Calculated properties

Calculations on Si4CGe3 (P3m1) with GFN1-xTB (tight binding) yield an average volume per atom of 19.9 Å^3/atom.

With r2SCAN+D4, we obtain for SrCdO2 (Pnma) a softest optical mode frequency at q = 0 (negative if unstable) of 62.89 cm^-1.

With DFT (r2SCAN), we obtain for ordered Si0.25Ge0.75S1.5Se0.5 (P1) an average electron effective mass of 0.74 m_0.

Calculations on HfPtNi2 (P4/mmm) with BEEF-vdW yield a softest optical mode frequency at q = 0 (negative if unstable) of 106.2 cm^-1.

With DFT (r2SCAN), we obtain for ordered Sn0.5Ge0.25Si0.25O2 (Cmmm) a calculated minimum vertical band gap of 2.313 eV.

With r2SCAN+D3(BJ), we obtain for Sn4S6TeSe (Cm) a density of states within about 0.4 eV of the Fermi energy of 0.071 states/eV per atom, a maximum zone-centre vibrational frequency of the computational cell of 324.3 cm^-1 and an enthalpy of mixing ΔH_mix from the C2/m end members Sn2S3Se and Sn2S3Te of 3.022 meV per atom.

Calculations on ZrRhPdCu (Pmmm) with DFT (LDA) (remark: doubtful: it includes the strain energy of another functional's geometry) yield an enthalpy of formation of -0.65 eV atom⁻¹.

Calculations on antiperovskite Sr3SnO (Pm-3m) (-0.8% uniaxial strain along [001]) with optPBE-vdW yield an E(ε) − E(0) of 0.483 meV per atom and a tension-positive uniaxial stress of -0.664 GPa.

With vdW-DF2, we obtain for Ca2AuAg (Fm-3m) an average volume per atom of 26.3 Å^3/atom.

With DFT (r2SCAN), we obtain for Mg4VO5 (I4/m) (remark: not the ground state; doubtful) a m_h* (harmonic average over directions) of 2.735 m_0.

Calculations on CuBSe2 (C2/m) with DFT (r2SCAN) yield an enthalpy of formation of -0.13 eV atom⁻¹.

Calculations on AlSiCN (P3m1) (biaxially strained by -2.4% in the (0001) plane) with DFT-PBEsol yield an E(ε) − E(0) of 21.06 meV per atom and an average of the two in-plane principal stresses (tension taken as positive) of -13.94 GPa.

With DFT (r2SCAN), we obtain for Ti2PdNi3Al2 (P-4m2) ([001], [100] shear strain component = +3%) a softest optical mode frequency at q = 0 (negative if unstable) of 78.17 cm^-1.

Calculations on ordered ZnS0.25Se0.75 (I-42m) (+2% strain applied along the [001] axis) with r2SCAN+rVV10+SOC yield an average volume per atom of 21.7 Å^3/atom.

Calculations on ordered Al0.5Ga0.5SiO3 (P31m) with DFT-PBEsol yield a m_h* (harmonic average over directions) of 0.688 m_0, a modulus of rigidity (Hill average) of 73.21 GPa, a Young's modulus (Voigt–Reuss–Hill average) of 187.8 GPa, a maximum zone-centre vibrational frequency of the computational cell of 810.8 cm^-1, an enthalpy of mixing ΔH_mix from the P-31m end members GaSiO3 and AlSiO3 of -18.16 meV per atom and a ν (Hill average) of 0.283.

With hybrid DFT (HSE06), we obtain for KAlGeO4 (I-4) a calculated electronic band gap of 5.97 eV.

With MACE-MPA-0 (machine-learned potential), we obtain for Si3N2O3 (Cmcm) an average volume per atom of 9.1 Å^3/atom.

With DFT (r2SCAN), we obtain for Ba2Cr2OSe2F2 (I4/mmm) (remark: not the ground state) a magnetic moment per atom of 0.89 μB per atom.

With optB88-vdW, we obtain for YHS2 (Pmn2_1) an average electron effective mass of 1.38 m_0.

Calculations on MgZr (P4/nmm) with PBEsol+SOC yield a density of states within about 0.2 eV of the Fermi energy of 0.662 states/eV per atom and an average Fermi velocity of 4.186 10⁵ m/s.

Calculations on BaScAgSe3 (Cmcm) with r2SCAN+D3(BJ) yield an enthalpy of formation of -1.68 eV atom⁻¹.

With SCAN+rVV10, we obtain for MnS (I-4m2) a largest single-site spin moment (m_max) of 4.269 μB. Measurements on MnS (α, Fm-3m) find an ordered moment of 5 μB (for Mn, low temperature, neutron diffraction).

Calculations on MgLu3O (Pm-3m) with SCAN+rVV10 yield an average volume per atom of 20.1 Å^3/atom.

Calculations on SrMg2Ti2O7 (Imm2) (ε = -3% along [100], all other strain components zero) with hybrid DFT (HSE06) yield a calculated electronic band gap of 3.83 eV.